Relaxed structures from a DFT study of Ta(NH3)Cp2 adsorbed on N-terminated ε-TaN(10-11)

They can include metastable forms and reference structures, such as a clean host or a free molecule. Learned potentials proposed many of the starting structures, and made any amorphous part.

A slab (C10H13N85Ta85), relaxed in rev-vdW-DF2 with the first 98 atoms held:
193
Lattice="14.9646 0 0 -5.2147 13.088 0 0 0 25" pbc="T T F"
N 11.251 1.442 6
N 1.955 3.312 6
N 7.623 5.182 6
N -1.673 7.051 6
N 3.996 8.921 6
N 9.664 10.791 6
N 0.368 12.661 6
Ta 7.607 0.112 6.553
Ta 13.276 1.981 6.553
Ta 3.98 3.851 6.553
Ta 9.648 5.721 6.553
Ta 0.352 7.59 6.553
Ta 6.02 9.46 6.553
Ta -3.276 11.33 6.553
N 3.023 0.073 6.961
Ta 1.599 1.541 6.961
N 8.692 1.943 6.961
Ta 7.267 3.411 6.961
N -0.604 3.812 6.961
Ta -2.029 5.281 6.961
N 5.064 5.682 6.961
Ta 3.64 7.15 6.961
N 10.732 7.552 6.961
Ta 9.308 9.02 6.961
N 1.436 9.422 6.961
Ta 0.012 10.89 6.961
N 7.105 11.291 6.961
Ta 5.68 12.76 6.961
Ta 4.886 1.101 7.369
Ta 10.555 2.971 7.369
Ta 1.259 4.841 7.369
Ta 6.927 6.711 7.369
Ta -2.369 8.58 7.369
Ta 3.3 10.45 7.369
Ta 8.968 12.32 7.369
N -0.182 1.239 7.922
N 5.487 3.109 7.922
N 11.155 4.979 7.922
N 1.859 6.848 7.922
N 7.527 8.718 7.922
N -1.769 10.588 7.922
N 3.9 12.457 7.922
N 6.716 0.673 8.447
N 12.385 2.542 8.447
N 3.089 4.412 8.447
N 8.757 6.282 8.447
N -0.539 8.151 8.447
N 5.129 10.021 8.447
N -4.167 11.891 8.447
Ta 8.741 1.212 9
Ta -0.555 3.081 9
Ta 5.113 4.951 9
Ta 10.782 6.821 9
Ta 1.486 8.69 9
Ta 7.154 10.56 9
Ta -2.142 12.43 9
Ta 12.029 0.772 9.408
N 4.157 1.173 9.408
Ta 2.733 2.641 9.408
N 9.826 3.043 9.408
Ta 8.401 4.511 9.408
N 0.529 4.912 9.408
Ta -0.895 6.381 9.408
N 6.198 6.782 9.408
Ta 4.773 8.251 9.408
N -3.098 8.652 9.408
Ta 10.442 10.12 9.408
N 2.57 10.521 9.408
Ta 1.146 11.99 9.408
N 8.239 12.391 9.408
Ta 0.352 0.332 9.816
Ta 6.02 2.201 9.816
Ta 11.689 4.071 9.816
Ta 2.393 5.941 9.816
Ta 8.061 7.811 9.816
Ta -1.235 9.68 9.816
Ta 4.433 11.55 9.816
N 10.248 0.469 10.369
N 0.952 2.339 10.369
N 6.62 4.209 10.369
N 12.289 6.078 10.369
N 2.993 7.948 10.369
N 8.661 9.818 10.369
N -0.635 11.688 10.369
N 7.85 1.772 10.894
N -1.446 3.642 10.894
N 4.223 5.512 10.894
N 9.891 7.382 10.894
N 0.595 9.251 10.894
N 6.263 11.121 10.894
N -3.033 12.991 10.894
Ta 4.206 0.442 11.447
Ta 9.875 2.312 11.447
Ta 0.579 4.181 11.447
Ta 6.247 6.051 11.447
Ta -3.049 7.921 11.447
Ta 2.619 9.79 11.447
Ta 8.288 11.66 11.447
Ta 13.168 1.869 11.847
Ta 3.896 3.735 11.84
N 10.967 4.152 11.825
Ta 2.293 13.085 11.848
N 14.584 0.401 11.862
N 5.305 2.258 11.858
Ta 9.546 5.611 11.854
N 1.657 6.006 11.868
Ta 0.242 7.477 11.858
N 7.339 7.873 11.859
Ta 5.928 9.345 11.856
N -1.959 9.743 11.862
Ta -3.374 11.217 11.857
N 3.71 11.612 11.856
Ta 1.489 1.432 12.276
Ta 7.155 3.294 12.265
Ta 12.843 5.173 12.287
Ta 3.522 7.035 12.267
Ta 9.197 8.913 12.263
Ta -0.107 10.782 12.264
Ta 5.573 12.649 12.263
N 11.377 1.572 12.784
N 2.121 3.459 12.804
N 7.761 5.312 12.804
N -1.551 7.176 12.803
N 4.138 9.052 12.795
N 9.797 10.93 12.795
N 0.506 12.791 12.797
N 3.311 0.977 13.348
N 5.348 6.587 13.323
N 11.013 8.449 13.323
N 1.713 10.319 13.322
N 8.962 2.816 13.356
N -0.303 4.671 13.365
N 7.385 12.2 13.373
Ta 10.974 3.463 13.835
Ta 5.384 1.599 13.934
Ta 1.764 5.322 13.943
Ta 7.412 7.217 13.937
Ta -1.852 9.054 13.939
Ta 3.791 10.949 13.929
Ta 9.457 12.827 13.941
Ta 4.993 4.778 14.235
Ta 8.549 1.003 14.264
N 6.46 3.396 14.327
Ta 10.583 6.667 14.262
N 2.799 7.16 14.314
Ta 1.311 8.529 14.255
N 8.478 9.023 14.325
Ta 6.981 10.374 14.26
N -0.83 10.904 14.318
Ta -2.332 12.255 14.276
N 4.833 12.738 14.277
N 0.811 1.511 14.37
Ta -0.659 2.94 14.425
N 12.086 5.275 14.364
Ta 2.641 2.604 14.616
Ta 8.328 4.488 14.591
Ta 4.697 8.223 14.599
Ta 10.365 10.082 14.594
Ta 1.071 11.949 14.591
Ta 11.878 0.723 14.653
Ta -0.947 6.251 14.69
N 12.336 2.63 15.141
N 3.287 4.474 15.09
N -0.401 8.184 15.141
N 6.793 0.68 15.17
N 8.855 6.325 15.186
N 5.227 10.039 15.157
N -4.083 11.904 15.167
C 0.862 3.9 16.03
C 0.745 5.416 16.098
Ta 12.482 4.279 16.267
H 1.794 3.497 16.514
H 1.596 5.962 16.531
H 9.004 0.805 16.725
C -0.352 3.355 16.749
C 9.988 1.236 16.935
C -0.556 5.664 16.895
H 6.08 12.484 16.894
C 11.226 0.487 16.995
H -0.265 2.338 17.149
H 10.313 5.969 17.151
H -0.604 6.612 17.446
C 10.2 2.477 17.547
N 11.252 5.799 17.544
H 11.721 6.715 17.564
C 12.161 1.281 17.701
H 9.432 3.229 17.731
C -0.882 4.43 17.653
H 13.166 0.968 17.973
C 11.562 2.538 17.993
H 11.13 5.493 18.516
H 11.954 3.232 18.737
H -0.773 4.371 18.742

A slab (C10H13N85Ta85), relaxed in rev-vdW-DF2 with the first 98 atoms held:
193
Lattice="14.9646 0 0 -5.2147 13.088 0 0 0 25" pbc="T T F"
N 11.251 1.442 6
N 1.955 3.312 6
N 7.623 5.182 6
N -1.673 7.051 6
N 3.996 8.921 6
N 9.664 10.791 6
N 0.368 12.661 6
Ta 7.607 0.112 6.553
Ta 13.276 1.981 6.553
Ta 3.98 3.851 6.553
Ta 9.648 5.721 6.553
Ta 0.352 7.59 6.553
Ta 6.02 9.46 6.553
Ta -3.276 11.33 6.553
N 3.023 0.073 6.961
Ta 1.599 1.541 6.961
N 8.692 1.943 6.961
Ta 7.267 3.411 6.961
N -0.604 3.812 6.961
Ta -2.029 5.281 6.961
N 5.064 5.682 6.961
Ta 3.64 7.15 6.961
N 10.732 7.552 6.961
Ta 9.308 9.02 6.961
N 1.436 9.422 6.961
Ta 0.012 10.89 6.961
N 7.105 11.291 6.961
Ta 5.68 12.76 6.961
Ta 4.886 1.101 7.369
Ta 10.555 2.971 7.369
Ta 1.259 4.841 7.369
Ta 6.927 6.711 7.369
Ta -2.369 8.58 7.369
Ta 3.3 10.45 7.369
Ta 8.968 12.32 7.369
N -0.182 1.239 7.922
N 5.487 3.109 7.922
N 11.155 4.979 7.922
N 1.859 6.848 7.922
N 7.527 8.718 7.922
N -1.769 10.588 7.922
N 3.9 12.457 7.922
N 6.716 0.673 8.447
N 12.385 2.542 8.447
N 3.089 4.412 8.447
N 8.757 6.282 8.447
N -0.539 8.151 8.447
N 5.129 10.021 8.447
N -4.167 11.891 8.447
Ta 8.741 1.212 9
Ta -0.555 3.081 9
Ta 5.113 4.951 9
Ta 10.782 6.821 9
Ta 1.486 8.69 9
Ta 7.154 10.56 9
Ta -2.142 12.43 9
Ta 12.029 0.772 9.408
N 4.157 1.173 9.408
Ta 2.733 2.641 9.408
N 9.826 3.043 9.408
Ta 8.401 4.511 9.408
N 0.529 4.912 9.408
Ta -0.895 6.381 9.408
N 6.198 6.782 9.408
Ta 4.773 8.251 9.408
N -3.098 8.652 9.408
Ta 10.442 10.12 9.408
N 2.57 10.521 9.408
Ta 1.146 11.99 9.408
N 8.239 12.391 9.408
Ta 0.352 0.332 9.816
Ta 6.02 2.201 9.816
Ta 11.689 4.071 9.816
Ta 2.393 5.941 9.816
Ta 8.061 7.811 9.816
Ta -1.235 9.68 9.816
Ta 4.433 11.55 9.816
N 10.248 0.469 10.369
N 0.952 2.339 10.369
N 6.62 4.209 10.369
N 12.289 6.078 10.369
N 2.993 7.948 10.369
N 8.661 9.818 10.369
N -0.635 11.688 10.369
N 7.85 1.772 10.894
N -1.446 3.642 10.894
N 4.223 5.512 10.894
N 9.891 7.382 10.894
N 0.595 9.251 10.894
N 6.263 11.121 10.894
N -3.033 12.991 10.894
Ta 4.206 0.442 11.447
Ta 9.875 2.312 11.447
Ta 0.579 4.181 11.447
Ta 6.247 6.051 11.447
Ta -3.049 7.921 11.447
Ta 2.619 9.79 11.447
Ta 8.288 11.66 11.447
Ta 13.17 1.869 11.847
Ta 3.897 3.736 11.84
N 3.71 11.609 11.849
Ta 2.288 13.077 11.827
N 14.586 0.404 11.864
N 5.305 2.259 11.857
N 10.963 4.144 11.86
Ta 9.544 5.615 11.857
N 1.658 6.006 11.868
Ta 0.243 7.477 11.855
N 7.338 7.875 11.858
Ta 5.927 9.346 11.856
N -1.958 9.743 11.861
Ta -3.372 11.217 11.856
Ta 1.493 1.431 12.273
Ta 7.153 3.294 12.268
Ta 12.836 5.168 12.287
Ta 3.523 7.036 12.267
Ta 9.195 8.917 12.263
Ta -0.109 10.782 12.264
Ta 5.572 12.648 12.26
N 11.379 1.589 12.806
N 2.122 3.459 12.804
N 7.752 5.318 12.795
N -1.55 7.172 12.8
N 4.138 9.05 12.793
N 9.802 10.93 12.793
N 0.513 12.789 12.787
N 3.314 0.975 13.341
N 5.349 6.588 13.323
N 11.016 8.461 13.309
N 1.71 10.318 13.319
N 8.958 2.842 13.375
N -0.298 4.681 13.361
N 7.387 12.201 13.367
Ta 5.386 1.596 13.928
Ta 10.974 3.45 13.893
Ta 1.77 5.324 13.941
Ta 7.413 7.215 13.938
Ta -1.857 9.052 13.937
Ta 3.782 10.938 13.92
Ta 9.459 12.819 13.943
Ta 4.994 4.78 14.238
Ta 8.566 0.997 14.262
N 6.45 3.394 14.331
N 12.061 5.276 14.345
Ta 10.584 6.693 14.25
N 2.8 7.16 14.313
Ta 1.315 8.531 14.25
N 8.478 9.028 14.327
Ta 6.98 10.38 14.268
N -0.827 10.904 14.32
Ta -2.324 12.257 14.276
N 4.835 12.71 14.284
N 0.825 1.498 14.361
Ta -0.627 2.943 14.416
Ta 11.865 0.717 14.649
Ta 2.649 2.599 14.614
Ta 8.3 4.513 14.594
Ta 4.699 8.224 14.601
Ta 10.373 10.08 14.595
Ta 1.073 11.952 14.59
Ta -0.937 6.263 14.681
N 12.439 2.62 15.122
N 3.285 4.469 15.092
N -0.397 8.184 15.139
N 6.805 0.681 15.16
N 8.867 6.334 15.193
N 5.22 10.042 15.158
N -4.075 11.9 15.169
C 9.976 1.84 16.045
C 0.858 3.89 16.048
C 0.75 5.409 16.105
H 8.924 1.55 16.32
Ta 12.489 4.309 16.257
C 10.213 3.27 16.512
H 1.794 3.485 16.523
H 1.605 5.95 16.534
H 9.29 3.862 16.733
C 10.936 0.974 16.8
C -0.358 3.366 16.776
C -0.554 5.666 16.89
H 5.527 12.995 16.964
H -0.319 2.335 17.148
H 11.771 6.964 17.12
H 10.365 6.129 17.187
N 11.372 6.056 17.401
H -0.608 6.622 17.426
C 11.12 3.118 17.701
C -0.892 4.442 17.665
C 11.517 1.773 17.805
H 11.471 5.976 18.42
H 12.174 1.396 18.591
H 11.128 3.788 18.563
H -0.812 4.394 18.757

A slab (C10H13N85Ta85), relaxed in rev-vdW-DF2 with the first 98 atoms held:
193
Lattice="14.9646 0 0 -5.2147 13.088 0 0 0 25" pbc="T T F"
N 11.251 1.442 6
N 1.955 3.312 6
N 7.623 5.182 6
N -1.673 7.051 6
N 3.996 8.921 6
N 9.664 10.791 6
N 0.368 12.661 6
Ta 7.607 0.112 6.553
Ta 13.276 1.981 6.553
Ta 3.98 3.851 6.553
Ta 9.648 5.721 6.553
Ta 0.352 7.59 6.553
Ta 6.02 9.46 6.553
Ta -3.276 11.33 6.553
N 3.023 0.073 6.961
Ta 1.599 1.541 6.961
N 8.692 1.943 6.961
Ta 7.267 3.411 6.961
N -0.604 3.812 6.961
Ta -2.029 5.281 6.961
N 5.064 5.682 6.961
Ta 3.64 7.15 6.961
N 10.732 7.552 6.961
Ta 9.308 9.02 6.961
N 1.436 9.422 6.961
Ta 0.012 10.89 6.961
N 7.105 11.291 6.961
Ta 5.68 12.76 6.961
Ta 4.886 1.101 7.369
Ta 10.555 2.971 7.369
Ta 1.259 4.841 7.369
Ta 6.927 6.711 7.369
Ta -2.369 8.58 7.369
Ta 3.3 10.45 7.369
Ta 8.968 12.32 7.369
N -0.182 1.239 7.922
N 5.487 3.109 7.922
N 11.155 4.979 7.922
N 1.859 6.848 7.922
N 7.527 8.718 7.922
N -1.769 10.588 7.922
N 3.9 12.457 7.922
N 6.716 0.673 8.447
N 12.385 2.542 8.447
N 3.089 4.412 8.447
N 8.757 6.282 8.447
N -0.539 8.151 8.447
N 5.129 10.021 8.447
N -4.167 11.891 8.447
Ta 8.741 1.212 9
Ta -0.555 3.081 9
Ta 5.113 4.951 9
Ta 10.782 6.821 9
Ta 1.486 8.69 9
Ta 7.154 10.56 9
Ta -2.142 12.43 9
Ta 12.029 0.772 9.408
N 4.157 1.173 9.408
Ta 2.733 2.641 9.408
N 9.826 3.043 9.408
Ta 8.401 4.511 9.408
N 0.529 4.912 9.408
Ta -0.895 6.381 9.408
N 6.198 6.782 9.408
Ta 4.773 8.251 9.408
N -3.098 8.652 9.408
Ta 10.442 10.12 9.408
N 2.57 10.521 9.408
Ta 1.146 11.99 9.408
N 8.239 12.391 9.408
Ta 0.352 0.332 9.816
Ta 6.02 2.201 9.816
Ta 11.689 4.071 9.816
Ta 2.393 5.941 9.816
Ta 8.061 7.811 9.816
Ta -1.235 9.68 9.816
Ta 4.433 11.55 9.816
N 10.248 0.469 10.369
N 0.952 2.339 10.369
N 6.62 4.209 10.369
N 12.289 6.078 10.369
N 2.993 7.948 10.369
N 8.661 9.818 10.369
N -0.635 11.688 10.369
N 7.85 1.772 10.894
N -1.446 3.642 10.894
N 4.223 5.512 10.894
N 9.891 7.382 10.894
N 0.595 9.251 10.894
N 6.263 11.121 10.894
N -3.033 12.991 10.894
Ta 4.206 0.442 11.447
Ta 9.875 2.312 11.447
Ta 0.579 4.181 11.447
Ta 6.247 6.051 11.447
Ta -3.049 7.921 11.447
Ta 2.619 9.79 11.447
Ta 8.288 11.66 11.447
Ta 7.509 0 11.849
Ta 13.176 1.87 11.844
Ta 3.889 3.737 11.837
N 10.963 4.157 11.815
N 14.588 0.4 11.862
N 5.304 2.268 11.86
Ta 9.532 5.611 11.862
N 1.659 6.005 11.87
Ta 0.246 7.478 11.855
N 7.34 7.873 11.862
Ta 5.927 9.343 11.856
N -1.96 9.743 11.861
Ta -3.374 11.217 11.856
N 3.706 11.613 11.856
Ta 1.489 1.432 12.272
Ta 7.159 3.307 12.28
Ta 12.85 5.172 12.276
Ta 3.523 7.035 12.269
Ta 9.195 8.916 12.262
Ta -0.109 10.781 12.263
Ta 5.564 12.644 12.266
N 11.385 1.568 12.768
N 2.114 3.456 12.803
N 7.754 5.305 12.827
N -1.545 7.18 12.796
N 4.137 9.053 12.797
N 9.796 10.931 12.796
N 0.507 12.791 12.79
N 3.309 0.976 13.343
N 5.349 6.583 13.327
N 11.013 8.456 13.317
N 1.712 10.323 13.321
N 7.383 12.195 13.348
N 8.973 2.813 13.365
N -0.3 4.667 13.369
Ta 10.985 3.459 13.819
Ta 5.382 1.603 13.937
Ta 1.764 5.321 13.945
Ta 7.428 7.2 13.934
Ta -1.856 9.057 13.94
Ta 3.79 10.952 13.936
Ta 9.45 12.832 13.941
Ta 4.969 4.773 14.23
Ta 8.574 1.011 14.325
N 6.426 3.405 14.296
N 12.083 5.286 14.306
Ta 10.588 6.671 14.252
N 2.801 7.158 14.318
Ta 1.314 8.531 14.252
N 8.471 9.024 14.322
Ta 6.977 10.387 14.27
N -0.833 10.908 14.318
Ta -2.338 12.256 14.273
N 4.863 12.739 14.339
N 0.803 1.516 14.367
Ta -0.676 2.945 14.449
Ta 11.895 0.75 14.578
Ta 2.626 2.598 14.616
Ta 4.697 8.224 14.6
Ta 10.364 10.08 14.594
Ta 1.062 11.953 14.586
Ta 8.393 4.419 14.69
Ta -0.938 6.255 14.675
N 3.266 4.46 15.103
N -0.4 8.186 15.137
N 6.75 0.677 15.166
N 12.314 2.616 15.231
N 8.865 6.311 15.168
N 5.223 10.04 15.161
N -4.088 11.906 15.163
C 0.817 3.881 16.071
C 0.718 5.395 16.128
Ta 12.448 4.365 16.212
H 1.745 3.461 16.547
H 1.572 5.936 16.559
H 8.509 0.69 16.779
C 9.018 1.658 16.787
C 8.319 2.938 16.802
H 7.23 3.024 16.783
C -0.42 3.361 16.77
C -0.592 5.666 16.89
H -0.396 2.33 17.147
H 10.444 6.292 17.129
H 11.922 6.992 17.261
C 10.28 1.847 17.383
C 9.21 3.875 17.383
N 11.415 6.112 17.424
H -0.637 6.62 17.432
H 11.009 1.06 17.592
C 10.426 3.208 17.721
C -0.968 4.438 17.663
H 8.93 4.893 17.653
H 11.22 3.599 18.368
H 11.408 5.939 18.436
H -0.844 4.398 18.752
